- Sr3CdFe2O6 (C2/m), -0.8% biaxial strain in the (100) plane: GGA-PBE V/N 14.4 Å³ per atom
- Fe2Te3 (P-31c): LDA calculated band gap 0.00 eV
- Zr2Ti2VN5 (R-3m): GGA-PBE V/N 10.5 Å³ per atom
- Y2GaN3 (P3m1): SCAN (remark: doubtful: it includes the strain energy of another functional's geometry) ΔHf -1.23 eV/atom
- YAlN2 (P4/mmm): GGA-PBEsol (remark: without LO-TO splitting) highest Γ-point phonon frequency 610 cm^-1
- Zr2HfGeO8 (Cm), on the lattice of Zr2TiGeO8: HSE calculated band gap 5.60 eV
- MoW3S2Se6, sheet, +2% biaxial strain in its plane: HSE06@PBE (remark: doubtful) valence band maximum below the vacuum level 5.64 eV
- Cd2Sc2AlGaO8 (Pm): GGA-PBEsol average electron effective mass 0.37 m_0